crystal; space group; functional; colour parameter L*; a* value; b* value; C* (CIELAB color)
orthorhombic Ba₂Zn₂Si₃; Cmcm; r2SCAN; 78; -5; 0.00; 5
cubic NbCoIrZn; F4̄3m; r2SCAN; 77; 2; -5; 5